When SrSn₂O₃ [Cmcm] is calculated with DFT-HSE06, the electron effective mass is 0.20 mₑ.
When CuP₂BiSe₆ [R3̄] is calculated with vdW-DF-cx, the electron effective mass is 0.20 mₑ.
We ran EV93 on TiAuAl [F-43m] and found that its electron effective mass is 0.64 mₑ.
We ran DFT-r2SCAN on Ba₃MoWO₉ [R3c] and found that its electron effective mass is 3.72 mₑ.
When YVO₄ (yttrium orthovanadate) [I4₁/amd] is calculated with DFT-HSE06, the electron effective mass is 1.09 mₑ.
We ran DFT (LDA) on Sr₃Ca₃Ga₄P₈ [C2] and found that its electron effective mass is 0.38 mₑ.
When Cu2HfSe3 [C2/m] is calculated with DFT-r2SCAN, the electron effective mass is 0.80 mₑ.
When Al4Se3STe2 [Cm] is calculated with DFT-PBEsol, the electron effective mass is 0.37 mₑ.
We ran DFT-r2SCAN on CsRbMg4Hg4As6 [Fmmm] and found that its electron effective mass is 0.06 mₑ.
We ran SCAN+rVV10 on MgZn2Al3Sb3Te3 [Cm] (remark: doubtful) and found that its electron effective mass is 0.26 mₑ.
We ran HSEsol on ScAlTa₂O₈ [Cmmm] and found that its electron effective mass is 1.01 mₑ.
We ran N12-SX on FrTl₂Cl₃ [I4/mmm] and found that its electron effective mass is 0.56 mₑ.
When HfSHBr [R3m] is calculated with HSE06+D3, the electron effective mass is 0.72 mₑ.
When ZnCd₅B₂P₂O₁₄ [P1] is calculated with DFT-PBEsol, the electron effective mass is 0.41 mₑ.
When Ba2Sr2SO3 [I4/mmm] is calculated with SG4, the electron effective mass is 0.47 mₑ.
We ran TASK on Cu₃Sc₂AlSiSe₈ [P4̄] and found that its electron effective mass is 0.80 mₑ.
We ran AM05 on BaAgF5 [P-1] (remark: doubtful) and found that its electron effective mass is 3.76 mₑ.
When MgCd4Se2Te3 [R3m] is calculated with optB86b-vdW, the electron effective mass is 0.07 mₑ.
We ran DFT-HSE06 on HgB₂SnO₆ [R3̄] and found that its electron effective mass is 0.45 mₑ.
When BaCuSbTe3 [P21/m] is calculated with DFT-r2SCAN, the electron effective mass is 0.23 mₑ.
We ran WC on CaZnP [C2/m] and found that its electron effective mass is 0.43 mₑ.
We ran PBEsol+D3(BJ) on In₆Ga₂TeSe₇ [Cm] and found that its electron effective mass is 0.09 mₑ.
When BaCa2MgSnSiO8 [P3] is calculated with DFT-r2SCAN, the electron effective mass is 0.54 mₑ.
When Ga₄AlP₄As [I4̄m2] is calculated with r2SCAN+D3(BJ), the electron effective mass is 0.36 mₑ.